When CoPdNi4 in No. 216 is calculated with DFT (PBEsol), the mass density is 9.673 g/cc, the average distance from each atom to its closest neighbor is 2.428 Å, the lattice parameter a is 6.501 Å and the mean bond length between the Co site and its 16 nearest neighbours is 2.725 Å.
When tetragonal SiS2 (+0.5% uniaxial strain along [100]) is calculated with MN12-SX, the theoretical lowest direct bandgap is 4.319 eV.
When KBa2BiO5 in Immm (-3% biaxial strain in the (010) plane) is calculated with LDA (VWN), the theoretical lowest direct bandgap is 1.759 eV.
When La2YScO6 in No. 187 is calculated with MACE-MPA-0+D3(BJ) (machine-learned potential), the bulk modulus is 107 GPa.
When HfZr2C in No. 65 is calculated with LAK (remark: doubtful: it includes the strain energy of another functional's geometry), the ΔEf is -0.5 eV atom⁻¹.
We ran DFT-LDA on Ga2SSe2 in No. 109 and found that its hole effective mass (harmonic mean over directions) is 0.353 mₑ.
When MgIr3 in No. 44 is calculated with DFT-LDA, the average DOS within approximately ±0.2 eV of the Fermi level is 0.477 states/eV per atom and the mean magnitude of the group velocity on the Fermi surface is 5.480 10⁵ m/s.
When Ag2SbAlTe4 in I-4 is calculated with DFT-LDA, the electron band mass is 0.51 mₑ.